HSE06 hybrid DFT gives Zn2MoO4(SO3) [P21] a net moment of 0.00 μB/atom.
an optimally tuned hybrid with spin-orbit coupling gives seligmannite PbCuAsS$_{3}$ a computed band gap of 1.36 eV. Measurements on it find a band gap of 1.33 eV (295 K).
r2SCAN meta-GGA gives the (10$\bar{1}$1) surface plane of kappa-Zr$_{9}$Mo$_{4}$O$_{3}$ a surface energy of 2.07 J/m2.
r2SCAN meta-GGA predicts that Y$_{2}$Cu$_{2}$Sn [Cmmm] has a shear modulus of 34 GPa and a Young's modulus of 89 GPa.
r2SCAN meta-GGA gives La2Pd15Ag2 [R-3m] a bulk modulus of 145 GPa.
r2SCAN meta-GGA predicts that Ba$_{2}$HfO$_{4}$ [I4/mmm] has a lattice thermal conductivity along a at 300 K by the Boltzmann equation in r2SCAN of 5.01 W/(m K), a lattice thermal conductivity along b at 300 K by the Boltzmann equation in r2SCAN of 5.01 W/(m K), a lattice thermal conductivity along c at 300 K by the Boltzmann equation in r2SCAN of 3.56 W/(m K), a free path beyond which half of the heat is carried at 300 K by the Boltzmann equation in r2SCAN of 23.8 nm, a mean lattice thermal conductivity with one isotope of each element at 300 K by the Boltzmann equation in r2SCAN of 4.53 W/(m K) and a share of the heat-carrying phonons' scattering that is by four-phonon collisions at 300 K by the Boltzmann equation in r2SCAN of 13.3 %.
r2SCAN meta-GGA gives the (110) surface of Mn2Co5SiB2 [P4/mbm] a work function of 4.39 eV.
r2SCAN meta-GGA gives HfSe [P$\bar{6}$m2] a shear modulus of 83 GPa and a Young's modulus of 206 GPa.
phonons at Γ and the response to a field (r²SCAN+rVV10) predicts that stannum indium sulfide [R3m] has a static permittivity, as AMSET was given it of 12.4 and a polar phonon's effective energy of 36 meV.
r2SCAN meta-GGA gives Sm4SnS2 [Cmcm] (remark: 4f moments left out; the magnetic order is undecided) a net moment of 0.11 μB/atom.
HSE06 hybrid DFT predicts that NaSr$_{3}$NbO$_{6}$ [R$\bar{3}$c] has a computed band gap of 4.95 eV.
r2SCAN meta-GGA gives La$_{2}$Pt$_{3}$Ge [Pmm2] a net moment of 0.00 μB/atom.